DFT results

The (Sn(Ga) + Va(Ga)) complex in zincblende gallium(III) arsenide [F4̄3m] (charge -1, spin 1/2, about C1 symmetry, nucleus: As with 3 Ga at 2.42 to 2.45 Å, 3.66 Å from the atom with the most spin) was studied in r2SCAN on HSE06 geometries (remark: probably depends on the cell's size; sensitive to the k-mesh; the isotropic part lacks core polarization; in a test radical the isotropic part was over 25% off the all-electron value), where its isotropic ⁷⁵As hyperfine coupling a equals 86.5 MHz and its axial ⁷⁵As hyperfine coupling b (A∥ = a + 2b) equals 15.1 MHz.